Calculations on Al9Ga15Se12P2S10 (Cm, #8) (near pair) with r2SCAN+D3(BJ) yield a shortest distance between the two P atoms of 2.345 Å.

Calculations on Nb2Li6PO6 (P1, #1) (near pair) with DFT (r2SCAN) yield a shortest distance between the two P atoms of 2.189 Å.

Calculations on Nb2Ta4Si2C7P (Cm, #8) (pair arrangement: intermediate) with DFT (r2SCAN) yield a shortest distance between the two P atoms of 3.282 Å.